DFT results

| formula | symmetry | system | functional | remark | result |
|---|---|---|---|---|---|
| (100) AgNaO2 surface | C2/m, #12 | 5.6 Å film | PBEsol+D3(BJ) | doubtful: it includes the strain energy of another functional's geometry | surface energy σ 0.66 J/m² |
| NaFeN | Cmc21 | neutral Na vacancy, under -1% of biaxial strain in the (10-10) plane (on the ordered crystal's own axes), 24-atom cell | DFT-PBE | doubtful | M_tot per cell 0.025 μB; highest spin moment of any atom 0.012 μB |